Computed values

| Compound | Case | Functional | Remark | Result |
|---|---|---|---|---|
| bare molybdenum(110) | inhibitor layer of pentanenitrile (bound by BuCN → C5H8N* + ½ H2), 1.54 nm² periodic slab model | optB88-vdW//r2SCAN+rVV10 | r2SCAN+rVV10 missed its lab check on layers' densities and losses | mean reaction energy of the molecules added between 0 and 0.7 per nm² -3.14 eV; mean reaction energy of the molecules added between 0.7 and 1.3 per nm² -3.15 eV; mean reaction energy of the molecules added between 1.3 and 2 per nm² -2.61 eV; mean reaction energy of the molecules added between 2 and 2.6 per nm² -1.75 eV; mean reaction energy of the molecules added between 2.6 and 3.3 per nm² -0.08 eV |
| Ga2O3 in the amorphous state | Ga atom (bonded to 5 O at 1.82 to 2.32 Å), melt-quench model no. 4, without defects | r2SCAN with semicore states | such values missed their lab check; a learned potential made the glass | ⁷¹Ga quadrupole coupling constant (C_Q) -26.8 MHz |
| bare tungsten(110) | bis(acetylacetonato)dicarbonylruthenium adsorbed, 1.48 nm² periodic slab model | transition-state theory on rev-vdW-DF2//r2SCAN+rVV10 | this method missed its lab check on desorption; crowded by its periodic images; the adsorbed molecule has a nearly broken bond | Arrhenius E_des for intact molecular desorption at 250 °C 5.32 eV; log10 of the first-order rate constant for molecular desorption in s⁻¹ at 150 °C -40.7; log10 of the first-order rate constant for molecular desorption in s⁻¹ at 250 °C -28.5; log10 of the first-order rate constant for molecular desorption in s⁻¹ at 350 °C -20.3; log10 of the first-order rate constant for molecular desorption in s⁻¹ at 450 °C -14.4 |
| free-standing HfO2 slab (parent phase: polar orthorhombic Pca21, orientation: (011), cation layers: 8) | uncapped film with its in-plane lattice relaxed, polar direction c, areas of the unrelaxed cut, sides named by that cut's polarization | r2SCAN+rVV10 | not checked against measurements; the film left that phase as it relaxed, and what it became depends on the search | layer-resolved ECoN, cation layer 1 from the positive (P+) polar surface 5.9; layer-resolved ECoN, cation layer 2 from the positive (P+) polar surface 6.7; layer-resolved ECoN, cation layer 3 from the positive (P+) polar surface 6.6; layer-resolved ECoN, cation layer 4 from the positive (P+) polar surface 6.6; layer-resolved ECoN, cation layer 5 from the positive (P+) polar surface 6.6; layer-resolved ECoN, cation layer 6 from the positive (P+) polar surface 6.6 |